When a surface Pd atom (bonded to 9 Pd, and to N of the adsorbate; 0.1 Å above the adsorbate-free surface's top heavy atom; one of 2 alike) beside the adsorbed product of the step NH3 → NH2* + H* (NH3 dissociates at a bond to H) on bare (111)-oriented palladium surface (coverage 0.95 per nm²) is calculated with RPBE ΔSCF on r2SCAN+rVV10 geometries (remark: the product may have lower forms), the Pd 3d5/2 core-level binding energy relative to EF (calibrated against one experimental peak) is 335.46 eV and the Pd 3d5/2 chemical shift referenced to the substrate's own Pd 3d5/2 line is 0.37 eV. When V_O–2F complex near the interface of a-La2O3 on a-SiO2 (0.5 Å into the amorphous La2O3 from interface 1) is calculated with HSE06 (remark: one site in one model), the M_tot (spin) for charge state -2 is 0.00 μ_B. We ran r2SCAN with a full core hole on an O atom (neighbours Zn at 1.93 Å (which has 4 O), Zn at 2.11 Å (4 O), In at 2.18 Å (5 O), In at 2.33 Å (5 O); 2.49 Å from the defect) at an O vacancy (charge +2; the missing O was bonded to 1 In and 3 Zn; nearest metals Zn at 2.2 Å, In at 2.3 Å, Zn at 2.5 Å, Zn at 2.5 Å and Zn at 3.4 Å) in a-In–Ga–Zn–O with cation ratio In:Ga:Zn = 3:1:2 (1 eV broadening, energy scale calibrated to ZnO's measured peak) (remark: not checked against measurements; a learned potential made the glass) and found that its O K-edge absorption cross section at the 1st of 5 peaks is 0.85 Mb, its oxygen K-edge photoabsorption cross section at peak 2 of 5 is 0.87 Mb, its photoabsorption cross-section σ at the 3rd of 5 O K-edge peaks is 0.85 Mb, its O K-edge NEXAFS peak height (absolute cross section, 4th of 5 peaks) is 0.54 Mb and its O K-edge NEXAFS peak height (absolute cross section, 5th of 5 peaks) is 0.48 Mb. We ran HSE06 on the (Si_{Hf}–Si_{Hf}) defect complex in hafnium(IV) silicate (#141) (charge +1, spin 1/2, about C1 symmetry, nucleus: Hf with 8 O at 2.07 to 2.30 Å, 4.23 Å from the atom with the most spin) (remark: the isotropic part lacks core polarization) and found that its principal component of A(¹⁷⁷Hf) with the smallest absolute value is -1.02 MHz, its intermediate-magnitude principal value of the ¹⁷⁷Hf hyperfine tensor is -1.36 MHz and its ¹⁷⁷Hf principal hyperfine coupling constant (largest in magnitude) is -1.45 MHz. When Na segregated at the Σ3 (111)[1-10] symmetric tilt grain boundary in fcc Cu (one solute atom per 0.66 nm²) is calculated with r2SCAN (remark: not checked against measurements), the surface segregation energy from a substitutional site in bulk Cu, solute at its most stable site on either fracture surface (negative if bound) is -2.59 eV. When Cr on Ga's site in Ga7AlAs8 (F-43m) (an ordered alloy, on the 4a site with 4 As neighbours at a mean 2.46 Å, in the growth that favours it most, with chemical potentials relative to the elements of -0.75 eV for Cr and -0.86 eV for Ga) is calculated with r2SCAN with HSE06 band edges (remark: not checked against measurements), the defect formation energy ΔHD,q (q = +1, EF = EV) is 1.10 eV, the defect formation energy ΔHD,q (q = 0, EF = EV) is 1.43 eV, the defect formation energy ΔHD,q (q = -1, EF = EV) is 2.31 eV, the defect formation energy ΔHD,q (q = -2, EF = EV) is 3.85 eV and the energy of defect formation with the Fermi level at the gap centre is 1.43 eV. When a C atom (bonded to O and Co; C-O 1.14 Å, C-Co 1.78 Å) of intact adsorbed Co(CO)3(NO) on HfO2(-111) (monoclinic, hydroxylated, 2.3 terminal OH nm⁻² + 2.3 bridging OH nm⁻²) (coverage 0.76 per nm²) is calculated with r2SCAN ΔSCF on r2SCAN+rVV10 geometries (remark: not checked against measurements; a bond of the surface opens; less sure, as electrons probably drifted into a level that the hole pulls down), the XPS chemical shift of C 1s vs. C bonded to O and Co in the free Co(CO)3(NO) molecule is -1.88 eV and the final-state (core-hole screening) contribution to ΔEB(C 1s), ref. C bonded to O and Co in gaseous Co(CO)3(NO) is -1.32 eV. We ran r2SCAN on the (Ti_{Si}–Be_{Si}) defect complex in 4H-carborundum (#186) (on the hexagonal site of Si and the quasi-cubic site of Si, net spin 1 μB at charge -1 and 0 μB at charge -2) (remark: this method missed its lab check) and found that its transition level ε(2-/-) measured from the VBM is 0.75 eV and its transition level ε(2-/-) measured down from the CBM is 1.86 eV. When the product complex of the gas-phase protolysis NbCp(CO)4 + N2H4 → Nb(NH2NH)(CO)4 + CpH (singlet) is calculated with PW6B95-D3(BJ)//ωB97X-D3(BJ) (remark: not checked against measurements), the H − H(separated reactants) at 298 K is 125.0 kJ/mol. We ran HSE06 on r2SCAN geometries on an O atom (bonded to 1 In and 3 Zn; 3.30 Å from the defect) at an O vacancy holding two H (charge 0; as two H on metals; the missing O was bonded to 1 In and 3 Zn; nearest metals Zn at 1.9 Å, Zn at 2.0 Å, In at 2.1 Å, Zn at 2.7 Å and Zn at 2.9 Å) in amorphous In-Zn oxide (In:Zn = 1:2) (remark: such values missed their lab check; a learned potential made the glass) and found that its ¹⁷O NMR quadrupolar coupling parameter C_Q is 1.06 MHz. We ran PBEsol (partly with r2SCAN force constants) + T-matrix and Boltzmann transport on B on Zn's site in ZnInGaO4 (R3m) (ordered model, charge +1, no free-carrier scattering, 1e20 defects/cm³) (remark: the same calculation in r2SCAN missed its lab check on dopants that give free carriers; the defect's scattering is probably a little low; the real, disordered material conducts heat much less well) and found that its κph(300 K) along c is 14.1 W/(m K). We ran HSE06 on the point defect Ni_{Zn} in ordered Mg0.125Zn0.875Se (#216) (an ordered alloy, on the 24g site with 4 Se neighbours at a mean 2.46 Å) and found that its nearest-neighbour Ni–Se distance, charge state 0 is 2.42 Å, its Ni dopant offset from the lattice site at q = 0 is 0.09 Å, its nearest-neighbour Ni–Se distance, charge state -1 is 2.43 Å and its Ni dopant offset from the lattice site at q = -1 is 0.07 Å. When the point defect Mo_{i} in cadmium(II) telluride (with the pure elements as reservoirs) is calculated with rev-vdW-DF2 with HSE06 band edges (remark: a lower state may be missing; not checked against measurements), the energy of defect formation with the Fermi level at the gap centre is 3.95 eV and the stable charge state q at midgap EF is 2 e. When the reaction O-Sn(iPr)(NMe2)2* + H2O → O-Sn(iPr)(NMe2)(OH)* + HNMe2 (co-reactant's ligand exchange; following O-H* + Sn(iPr)(NMe2)3 → O-Sn(iPr)(NMe2)2* + HNMe2; the grafted Sn is bonded to one O and one OH of the surface) on OH-covered wurtzite ZnO(0001) with 5.6 bridging OH groups per nm² (1.08 nm² cell) is calculated with transition-state theory on ωB97M-V//r2SCAN+rVV10 (remark: r2SCAN+rVV10 missed its lab check on barriers; a higher saddle may lie on the way; a lower path may exist; the barrier may be largely the molecule's release from another site; the polar slab has an unscreened field), the lg(r/s⁻¹) per free surface site, gas → TS, 1 Torr, 200 °C is 1.2, the lg(r/s⁻¹) per free surface site, gas → TS, 1 Torr, 300 °C is 1.3, the lg(r/s⁻¹) per free surface site, gas → TS, 1 Torr, 400 °C is 1.4, the log₁₀ of the first-order rate constant for reaction from the adsorbed state, in s⁻¹, at 100 °C is -0.6, the log₁₀ of the first-order rate constant for reaction from the adsorbed state, in s⁻¹, at 200 °C is 2.4 and the log₁₀ of the first-order rate constant for reaction from the adsorbed state, in s⁻¹, at 300 °C is 4.3. We ran HSE06 on r2SCAN+rVV10 geometries on Mg/W co-substituted Pca2₁ ZrO2 (Mg on 6.25% of cation sites, W on 6.25% of cation sites) (stress-free, one quasi-random Zr28Mg2W2O64 cell, uniform polarization reversal with the polar and spacer layers swapping roles) (remark: the band's highest image may be no saddle; another path to the same state is lower) and found that its calculated energy band gap (at the transition state) is 4.44 eV. We ran DD-r2SCAN on the (H_{i}–O_{N}) defect complex in aluminium nitride (net spin 0 μB at charge +2 and 1 μB at charge +1, in a metastable form at charge +2) (remark: one charge is never the lowest (negative U); the pair isn't bound at some charges) and found that its transition level ε(+/2+) measured from the VBM is 3.82 eV and its transition level ε(+/2+) measured down from the CBM is 2.83 eV.